Computed values

the reaction Ru(CH3)Cp(CO)2* → RuCp(CO)2* + CH3* on Ru(0001) was studied in RPBE//rev-vdW-DF2 (remark: this method puts whole depositions too far uphill), where its reaction energy (each species adsorbed separately) equals -1.28 eV.

Within rev-vdW-DF2, adsorbed H2O on Mo(110) with preadsorbed F at 10.7 atoms/nm² (surface cell area 1.12 nm²) (remark: the layer has a lower arrangement that the search missed) is found to have a shortest bond from adsorbate O to surface Mo of 2.23 Å and a O-H bond length within the adsorbate of 0.99 Å.

Within HSE06 on r2SCAN geometries, an O atom (bonded to 1 In, 1 Ga and 2 Zn at 1.88 to 2.48 Å) in low-density a-InGaZnO4 (ρ = 5.24 g/cm³) (pristine, quenched model 6) (remark: such values missed their lab check; a learned potential made the glass; the sign means little, as η is near 1) is found to have a quadrupole coupling C_Q of ¹⁷O of 3.77 MHz.

Within DFT-r2SCAN, B at an interstitial site in Ti (space group P63/mmc) (B at the most stable site, with 6 Ti neighbors, α-rhombohedral boron reference) (remark: this method missed its lab check on heats of solution) is found to have a solution energy (without zero-point energy) of -0.41 eV.

an isolated pair of neutral K and Te atoms (lowest electronic state found, relative to the separate atoms) was studied in scalar-relativistic LDA (remark: not checked against measurements), where its interaction energy (0.25 Å apart) equals 10173.9 eV, its interaction energy (0.3 Å apart) equals 6694.7 eV, its interaction energy (0.35 Å apart) equals 4514.1 eV, its interaction energy (0.4 Å apart) equals 3170.6 eV, its interaction energy (0.45 Å apart) equals 2305.7 eV and its interaction energy (0.5 Å apart) equals 1729.2 eV.

Within DFT-HSE06, C substituting for O in alpha-Al2O3 (space group R-3c) (charge -1, spin 1/2, about C2 symmetry, nucleus: O with 4 Al at 1.84 to 1.99 Å, 2.79 Å from the atom with the most spin, mean of 2 alike) is found to have a principal ¹⁷O hyperfine value (smallest in size) of -1.73 MHz, a principal ¹⁷O hyperfine value (middle in size) of -1.78 MHz, a principal ¹⁷O hyperfine value (largest in size) of -7.13 MHz and a core-polarization part of the isotropic ¹⁷O hyperfine coupling of 1.13 MHz.

Within r2SCAN with HSE06 band edges, Rh substituting for Hf in monoclinic HfO2 (space group P21/c) (remark: less sure for a partly filled d or f shell; a lower state may be missing; a charge may not be stable; the carriers may be the host's own; the host's gap may be too narrow) is found to have a transition level above valence band (+3/+2) of 0.08 eV and a transition level below conduction band (+3/+2) of 5.60 eV.

GaAuLi2 (space group F-43m) was studied in DFT-r2SCAN (remark: not checked against measurements), where its Fermi surface area summed over both spins equals 34.1 Å⁻², its mean Fermi velocity equals 11.3 ×10⁵ m/s and its density of states at the Fermi level equals 0.284 states/(eV atom).

Within transition-state theory on ωB97M-V//r2SCAN+rVV10, the reaction O-H* + Ru(tmm)(CO)3 → O-Ru(CO)3(tmm·H)* (Ru(tmm)(CO)3 = tricarbonyl(trimethylenemethane)ruthenium) at a full inhibitor layer of butanethiol (bound by BuSH + OH* → C4H9S* + H2O; 3.0 per nm²), less one molecule per cell, on hydroxylated m-ZrO2(-111) surface (4.5 bridging OH/nm²) (1.33 nm² supercell, gas pressure 10 Pa) (remark: not checked against measurements; an unconfirmed saddle; with estimated vibrations) is found to have a log10 of the rate constant of the reaction from the adsorbed state in s⁻¹ (250 °C) of -2.3.

an isolated neutral He–Cl atom pair (energetically most favorable electronic state identified) was studied in scalar-relativistic r2SCAN, where its highest occupied orbital energy (0.6 Å apart) equals -3.21 eV, its highest occupied orbital energy (0.7 Å apart) equals -2.97 eV, its highest occupied orbital energy (0.8 Å apart) equals -2.72 eV, its highest occupied orbital energy (0.9 Å apart) equals -2.23 eV, its highest occupied orbital energy (1 Å apart) equals -2.38 eV and its highest occupied orbital energy (1.1 Å apart) equals -3.42 eV.

Within transition-state theory on optB88-vdW//r2SCAN+rVV10, the reaction O-H* + HfCl4 → O-HfCl3* + HCl on amorphous SiO2 with 4.1 OH per nm² (1.45 nm² cell, gas at 10 Pa) (remark: r2SCAN+rVV10 missed its lab check on sticking probabilities; one patch of a glass that a learned potential made; the slab has a lower form) is found to have a log10 of the net rate per site in s⁻¹, ignoring competing reactions (150 °C) of 4.2, a log10 of the net rate per site in s⁻¹, ignoring competing reactions (250 °C) of 4.1, a log10 of the net rate per site in s⁻¹, ignoring competing reactions (350 °C) of 4.0 and a log10 of the net rate per site in s⁻¹, ignoring competing reactions (450 °C) of 3.8.

the appearance of Br⁺ from gaseous SiClBr under electron impact (co-products: SiCl + 2 e⁻) was studied in CCSD(T)//ωB97X-D3(BJ) (remark: not checked against measurements), where its thermochemical threshold energy at 0 K equals 15.36 eV.